Simulation summary

We ran N12 on a neutral Te vacancy in ZrSnS2Te2 in P-3m1 (24-atom cell) and found that its near-Fermi-level density of states (DOS, window half-width ≈ 0.4 eV) is 0.463 states/eV per atom.
We ran DFT-PBEsol on Ta substituting for Sc (next to 2 C and 1 N) in Sc4CNSe2 in P2/m (1 in 16) and found that its near-Fermi-level density of states (DOS, window half-width ≈ 0.4 eV) is 0.304 states/eV per atom.
We ran DFT (LDA) on a Ga_Al center (site 3 of 4) in CaY3Al8 in R3m (on 1 of 32 sublattice sites) and found that its near-Fermi-level density of states (DOS, window half-width ≈ 0.4 eV) is 0.541 states/eV per atom.
When Ti4Nb3VN8 in Cm is calculated with MS0, the near-Fermi-level density of states (DOS, window half-width ≈ 0.4 eV) is 0.411 states/eV per atom.
When Ni substituting for Co (site 5 of 10) in Co5Cu2 in P3m1 (10% Ni) is calculated with hybrid DFT (HSE06) (remark: doubtful: the cells may be in different spin or electronic states, so their differences needn't come from the stated change), the near-Fermi-level density of states (DOS, window half-width ≈ 0.4 eV) is 0.332 states/eV per atom, the spin polarisation near the Fermi level is -35.28 %, the cell spin magnetic moment is 17.68 μ_B and the largest local spin magnetic moment μ_spin is 2.088 μ_B.
We ran DFT (r2SCAN) on In in P63/m and found that its near-Fermi-level density of states (DOS, window half-width ≈ 0.4 eV) is 0.456 states/eV per atom.
We ran rVV10 on a v_S⁰ center (site 1 of 4) in TaNb2WS8 in Imm2 (24-atom simulation cell) (remark: doubtful: the cells may differ in a second way, such as a distortion that only some of them made, so their differences needn't come from the stated change) and found that its near-Fermi-level density of states (DOS, window half-width ≈ 0.4 eV) is 0.569 states/eV per atom.
We ran r2SCAN+SOC on a Cu_Pd center (next to 4 Ca and 8 Pd) in CaTaPd6 in P4/mmm (on 1 of 24 sublattice sites) (remark: doubtful) and found that its near-Fermi-level density of states (DOS, window half-width ≈ 0.4 eV) is 0.195 states/eV per atom.
When a neutral Co interstitial in CoAl5 in I4/mcm (24-atom cell) is calculated with r2SCAN+rVV10, the near-Fermi-level density of states (DOS, window half-width ≈ 0.4 eV) is 0.328 states/eV per atom.
We ran r2SCAN+D3(BJ) on La4Pd2Ag5 in P-1 and found that its near-Fermi-level density of states (DOS, window half-width ≈ 0.4 eV) is 0.646 states/eV per atom.
When a v_Se⁰ center (next to 4 Mo) in NaMo6Se8 in R-3 (30-atom simulation cell) is calculated with DFT (r2SCAN) (remark: doubtful: the average over energy may be far from the value at the Fermi level itself, and can even change the other way), the near-Fermi-level density of states (DOS, window half-width ≈ 0.4 eV) is 0.410 states/eV per atom.
When a neutral Rh vacancy in LaRhAl4Si2 in P4/mmm (32-atom cell) is calculated with HISS+SOC, the near-Fermi-level density of states (DOS, window half-width ≈ 0.4 eV) is 0.276 states/eV per atom.
When a Ti_Y center (8-fold site) in Y3Pd2Ga in P4/mmm (on 1 of 12 sublattice sites) is calculated with GAM, the near-Fermi-level density of states (DOS, window half-width ≈ 0.4 eV) is 0.808 states/eV per atom.
We ran DFT (r2SCAN) on a Hf_Ni center in Ni2B in I4/mcm (on 1 of 16 sublattice sites) and found that its near-Fermi-level density of states (DOS, window half-width ≈ 0.4 eV) is 0.496 states/eV per atom.
When a Pd_Pt center (site 3 of 3) in La4Pt3Cu in Pmm2 (on 1 of 12 sublattice sites) is calculated with BEEF-vdW, the near-Fermi-level density of states (DOS, window half-width ≈ 0.4 eV) is 0.844 states/eV per atom.
When TaW3Mo8 in Immm is calculated with DFT-PBEsol, the near-Fermi-level density of states (DOS, window half-width ≈ 0.4 eV) is 0.541 states/eV per atom, the Voigt–Reuss–Hill shear modulus is 130.0 GPa, the Hill-averaged Young's modulus is 338.6 GPa, the Poisson's ratio (Voigt–Reuss–Hill average) is 0.302, the longitudinal wave speed c_L in a polycrystal is 5.866 km s⁻¹ and the transverse wave speed c_T in a polycrystalline solid is 3.124 km s⁻¹.